We ran DFT-r2SCAN on the Σ83 (119)[1-10] symmetric tilt grain boundary in rock-salt ZrN (remark: not checked against measurements) and found that its separation energy per unit area with respect to the crystal's relaxed free surfaces is 1.48 J/m^2 and its work of separation of the perfect crystal along the grain boundary planes is 3.65 J/m^2.
When the second TS of F⁻-induced Ge–Si bond scission in aqueous Ge(SiH₃)(OH)₂-SiH₃ (a molecular model of SiGe) (no further explicit waters, etchant at 1 mol/L, associative path; at this point: Ge-Si breaks) is calculated with B3LYP-D4/C-PCM, the Ge–Si_LG distance (LG: leaving group) is 3.694 Å and the absolute value of the imaginary frequency is 42 cm⁻¹.
When rutile-type TiO₂ with 4 substitutional F on the O sublattice and 1 vacancy on the Ti sublattice per 16-formula-unit cell (lowest-energy configuration found, relaxed to zero stress, space group P1, parent rutile axes with a ≤ b) is calculated with DFT (LDA) (remark: not checked against measurements; undoped rutile TiO2 comes out much too soft; includes local shifts around the defects), the mean Ti polar displacement ⟨ua⟩ is 0.011 Å, the polar displacement parallel to b averaged over titanium sites is 0.030 Å and the mean polar displacement Δ_Ti along c is 0.017 Å.
When the gas-phase dissociative electron attachment e⁻ + SiBr2I2 → SiBrI2⁻ + Br is calculated with PBE0-D3(BJ)//ωB97X-D3(BJ) (remark: not checked against measurements), the thermochemical threshold at 0 K is 0.48 eV.
When the Si(OH)₃-N(SiH₃)₂ + H2O reaction in aqueous solution (H₂PO₄⁻-assisted Si–N cleavage, silicon nitride cluster model) (with 3 extra explicit water molecules and 1 M etchant, via an associative route) is calculated with PBE0-D3(BJ)/SMD//B3LYP-D4 (remark: this method missed its lab check; ωB97M-V's Si-N barriers are far below those from measured etch rates), the largest free energy barrier at 25 °C measured from the reactants or any preceding minimum is 82.5 kJ mol⁻¹ and the per-bond log10 TST rate (rate in s⁻¹) for 1 M etchant at T = 25 °C is -1.7.
We ran LAK on r2SCAN geometries on a Ga atom (bonded to 4 O at 1.85 to 1.92 Å) in amorphous InGaZnO4 of low density (5.53 g/cm³) (defect-free, quenched sample 2) (remark: such values missed their lab check; a learned potential made the glass) and found that its ⁷¹Ga quadrupole coupling C_Q (eQV_zz/h) is -14.2 MHz.
When an N atom (in C5H9N2, which has no bond to the surface; bonded to 3 C; one of 2 alike) of reacted 1,3-dimethylimidazol-2-ylidene (turned into C5H9N2 (with H from the slab, with no bond to the surface)) on α-cristobalite SiO2(101) with 4.9 single silanols per nm² (coverage 0.61 per nm²) is calculated with r2SCAN ΔSCF on r2SCAN+rVV10 geometries (remark: not checked against measurements; other products may be lower), the core-level N 1s binding-energy shift (relative to N bonded to 3 C in gaseous IMe) is 1.90 eV, the initial-state part of the N 1s shift (relative to N bonded to 3 C in gaseous IMe) is 2.55 eV and the final-state (screening) part of the N 1s shift (relative to N bonded to 3 C in gaseous IMe) is -0.65 eV.
We ran BEEF-vdW on rescaled rev-vdW-DF2 geometries on Zn substituting for one Mo atom at a depth of 1.5 Å in Si-terminated Mo₃Si(110) (Zn moves off-site on relaxation) (remark: the same calculation in rev-vdW-DF2 missed its lab check on pure metals) and found that its energy to replace one molybdenum atom with zinc using the elemental solids as reservoirs is 1.04 eV and its segregation energy relative to the equivalent site 4.1 Å below the surface (negative if this site is favored) is -0.66 eV.